Simulation summary

At the r2SCAN+rVV10 level, the reaction O-H* + HfCl4 → O-HfCl3* + HCl at a full inhibitor layer of pivalic acid (bound by tBuCOOH + OH* → C5H9O2* + H2O; 2.8 per nm²), less one molecule per cell, on amorphous SiO₂ surface with an OH density of 4.1 nm⁻² (A = 1.45 nm² per cell) (remark: one patch of a glass that a learned potential made; the slab has a lower form) shows a reacting H-Cl distance at the transition state of 1.43 Å, a reacting Hf-O distance at the transition state of 2.12 Å, a reacting O-H distance at the transition state of 1.41 Å and a reacting Hf-Cl distance at the transition state of 2.71 Å.
According to r2SCAN+rVV10, the reaction O-H* + MoO2Cl2 → O-MoO2Cl* + HCl at a full inhibitor layer of methanesulfonic acid (bound by MeSO3H + OH* → CH3SO3* + H2O; 3.6 per nm²), less one molecule per cell, on amorphous Al₂O₃ surface with an OH density of 7.2 nm⁻² (A = 1.11 nm² per cell) (remark: one patch of a glass that a learned potential made; the slab has a lower form) has a reacting H-Cl distance at the transition state of 1.52 Å, a reacting Mo-O distance at the transition state of 1.97 Å, a reacting O-H distance at the transition state of 1.22 Å and a reacting Mo-Cl distance at the transition state of 3.01 Å.